Computed values

Within r²SCAN+U, Mn6OF11 in Cm is found to have a magnetic moment of 0.50 μB/atom.
Within r²SCAN+U+rVV10, Tl2MnCl4 in P21/m, no. 11 is found to have a magnetic moment of 0.00 μB/atom.
Cs2PaI2Cl4 in I4/mmm was studied in r²SCAN+rVV10, where its magnetic moment equals 0.11 μB/atom.
Within r²SCAN+rVV10, AuVTe4 in P2/m, no. 10 is found to have a magnetic moment of 0.00 μB/atom.
Within r²SCAN+rVV10, CsCeSeF2 in Cmcm, no. 63 is found to have a magnetic moment of 0.20 μB/atom.
Within r2SCAN, GdRh5Si3 in P63/m, no. 176 is found to have a magnetic moment of 0.00 μB/atom.
Within r2SCAN, Zr6FeAl2 in P-62m is found to have a magnetic moment of 0.00 μB/atom.
TaV2Ga in P4/mmm, no. 123 was studied in r2SCAN, where its magnetic moment equals 0.00 μB/atom.
Within r2SCAN, Zr3V2Ga4 in Pnma, no. 62 is found to have a magnetic moment of 0.00 μB/atom.
Rb3Np2PuS6 in C2/m was studied in r²SCAN+rVV10, where its magnetic moment equals 1.08 μB/atom.
Within r2SCAN, Sc2MgZnGa2 in P-6m2, no. 187 is found to have a magnetic moment of 0.00 μB/atom.
Sr2NiPd4Sn3 in P-4m2, no. 115 was studied in r2SCAN, where its magnetic moment equals 0.00 μB/atom.